First-principles data

r2SCAN run on Hf2IrAu3 (P4mm), 193Ir Mössbauer spectrum finished: δIS (Ir, rel. to Ir metal) = 0.23 mm/s
r2SCAN run on tetragonal RbZn4AsP2 (P4/mmm, #123) finished: V/N = 21.3 A^3/atom